Simulation summary

VMo2 [Cmcm], neutral Mo-on-V antisite, 36-atom cell | BEEF-vdW | D(E) averaged from about 0.4 eV below to about 0.4 eV above EF 0.599 states/eV per atom
Ca₂Ru₃CoB₄ (calcium ruthenium cobalt boride) [P4̄m2], boron-site carbon (C_B) (next to 4 Ru), 1/16 substitution | PBEsol | D(E) averaged from about 0.4 eV below to about 0.4 eV above EF 0.481 states/eV per atom
Nb₃Au₂ intermetallic [I4/mmm], gold-site copper (Cu_Au), 1/10 substitution | r²SCAN | D(E) averaged from about 0.4 eV below to about 0.4 eV above EF 0.613 states/eV per atom
Nb2C [P-3m1], Ga substituting for Nb, 1 in 18 | r²SCAN | D(E) averaged from about 0.4 eV below to about 0.4 eV above EF 0.392 states/eV per atom